crystal; symmetry; functional; result
AuGdSe3Sr; Cmcm, orthorhombic; r2SCAN+rVV10; "m_e* (DOS) 1.5 mₑ; effective density of states in the conduction band at 300 K 4.4e+19 cm⁻³; separation between the lowest conduction band and the next one of the same spin 0.17 eV; effective hole mass 0.66 mₑ; hole density-of-states effective mass 0.80 mₑ; valence band effective density of states N_v at 300 K 1.8e+19 cm⁻³"
potassium pentafluoroantimonate(III); Cmcm, orthorhombic; DFT (r2SCAN); mass per unit volume 3.62 g/cm^3